DFT results

## 4H-SiC, Al-on-Si substitution adjacent to a B-on-C substitution, 4H polytype, charge +1, spin 1/2, on the hexagonal site of Si and the quasi-cubic site of C, about Cs symmetry, nucleus: Si with 4 C at 1.88 to 1.89 Å, 4.74 Å from the atom with the most spin, mean of 2 alike
r2SCAN on HSE06 geometries results
remark: this charge is never the stable one; probably depends on the cell's size; a mean over unlike nuclei or directions; rough, as it's sensitive to the k-mesh; the isotropic part lacks core polarization
isotropic hyperfine constant a(²⁹Si): 7.69 MHz
b(²⁹Si) (A∥ = a + 2b): -1.67 MHz

## wurtzite GaN (space group P63mc), Pb on Ga's site, charge -1
PBEsol (partly with r2SCAN force constants) + T-matrix results
remark: not checked against measurements; the defect's scattering is probably a little low; a charged defect's resonance can depend on the cell's size
lowest frequency of resonant phonon scattering, identified from phase shifts, sharp or broad: 1.9 THz

## non-polar orthorhombic (Pbcn) Hf0.5Zr0.5O2 with Se on 3.12% of the anion sites, no applied stress, one SQS realization with cell contents Hf<sub>16</sub>Zr<sub>16</sub>O<sub>62</sub>Se<sub>2</sub>
HSE06 on r2SCAN+rVV10 geometries results
remark: not checked against measurements
energy difference from the polar Pca2_1 phase, E − E(Pca2_1): -29.9 meV per formula unit

## amorphous In-Zn oxide (In:Zn = 1:1), Zn atom (bonded to 4 O; 3.39 Å from the defect) at an O vacancy (charge +2; the missing O was bonded to 1 In and 2 Zn; nearest metals Zn at 2.0 Å, In at 2.1 Å, Zn at 2.4 Å, Zn at 3.4 Å and Zn at 3.4 Å)
r2SCAN results
remark: such values missed their lab check; a learned potential made the glass; includes a lasting rearrangement of the glass
⁶⁷Zn quadrupolar coupling constant C_Q: 32.6 MHz
electric field gradient asymmetry parameter: 0.75